Simulation summary

| Formula | Symmetry | Theory | Result |
|---|---|---|---|
| Tl2NpO2Cl4 | C2/m, monoclinic | r²SCAN+U | nearest neighbours (Np–O) 1.75 Å; nearest neighbours (Np–Cl) 2.67 Å; nearest neighbours (Tl–Cl) 3.29 Å |
| CrMn3Pt12 | P4/mmm | r²SCAN | nearest neighbours (Cr–Pt) 2.74 Å; nearest neighbours (Pt–Pt) 2.74 Å; nearest neighbours (Mn–Pt) 2.76 Å |